DFT results

diffusion of N along the (10-12)[1-210] symmetric tilt GB in hcp Ru by r2SCAN (remark: this method missed its lab check) -> E_seg relative to the most stable bulk Ru site (negative = bound) -1.07 eV